First-principles data

Compound  Symmetry  System  Functional  Remark  Result
polar orthorhombic HfO2  Pca21  pair made of a nitrogen-for-oxygen substitution and a hydrogen interstitial, charge +1, spin 1/2, on the O site with 3 Hf at a mean 2.10 Å, about C1 symmetry, nucleus: Hf with 6 O at 2.05 to 2.20 Å, 1 N at 2.13 Å and 1 H at 2.56 Å, 2.13 Å from the atom with the most spin  r²SCAN on HSE06 geometries  this charge is never the stable one; the electron may be partly the host's own  net spin on the atom (in its Voronoi cell) -0.006 electrons
Pt at the [-111] Σ13 (431) symmetric tilt grain boundary in bcc Mo  -  substituting on the most compressed Mo site, one solute atom per 1.01 nm²  r2SCAN meta-GGA  this method missed its lab check  segregation energy from a substitutional site in bulk Mo (negative if bound) -1.05 eV
α-Al2O3  R-3c  Hf on Al's site next to Zn on Al's site, charge -1, spin 1/2, about C1 symmetry, nucleus: Hf with 6 O at 1.96 to 2.20 Å, part of the defect and with the most spin  DD-PBE0 on HSE06 geometries  hardly checked against measurements for such a metal; the orbital term is left out, and may be large; the isotropic part lacks core polarization  isotropic ¹⁷⁷Hf hyperfine coupling a -103 MHz; axial ¹⁷⁷Hf hyperfine coupling b (A∥ = a + 2b) -19.9 MHz
amorphous MgSiO3  -  reaction Mg-O + H2 → Mg-H + H-O of one molecule with one Mg-O bond, at one 2.01 Å bond picked for a low transition state, with the attacked Mg bonded to 4 O, and the leaving O to 1 Si and 3 Mg at angles of 88°, 91° and 122° to the bond  r²SCAN on r²SCAN+rVV10 geometries  not checked against measurements; a learned potential made the glass; the search is unsure in glasses with a metal; includes a lasting rearrangement of the glass  energy of the molecule beside the bond before it reacts (relative to the free gas and the empty glass) 0.48 eV
cubic Ir  Fm-3m  brittle cleavage along a (111) sheet of Re solutes occupying Ir lattice sites, 3.91 Re per nm² or 1 per 4 primitive cells of the plane, neutral cell, cut between atomic planes 2.22 Å apart  RPBE on rescaled r²SCAN geometries  not checked against measurements  relaxed work of separation (both faces together) 4.42 J/m²
single Mo adatom on I-covered Co(0001) (θ_I = 0.25 ML)  -  -  RPBE  not checked against measurements; the adatom is metastable, as it's lower once it enters or rearranges the surface; it may sink or react before it hops; it has partly or wholly broken a bond of the surface; functionals disagree on its spin; the added element's arrangement is assumed  hopping diffusion barrier in the easiest direction 0.199 eV
gas-phase dissociative electron attachment e⁻ + Ni(OH)(dmap) → Ni(dmap)⁻ + OH  -  dmap: 1-dimethylamino-2-propoxo  PBE0-D3(BJ)//ωB97X-D3(BJ)  not checked against measurements; a ground state's spin is unsure  thermochemical threshold energy at 0 K 3.75 eV
amorphous Ta2O5 with a surface OH density of 4.7 nm⁻²  -  C atom (in C8H19N2Ta; bonded to N and 3 C) of the adsorbed product of the step O-H* + O-Ta(NtBu)(NEt2)2* → (O)2Ta(NtBu)(NEt2)* + HNEt2 (earlier: Ta(NtBu)(NEt2)3 binds at O-H and loses NEt2 as HNEt2), coverage 0.79 per nm²  PBEsol ΔSCF on r²SCAN+rVV10 geometries  not checked against measurements; one small patch, and a learned potential made the glass; the surface is metastable, as it has a lower form; the product may have lower forms  core-level C 1s binding-energy shift (relative to C bonded to N and 3 C in gaseous Ta(NtBu)(NEt2)3) -0.70 eV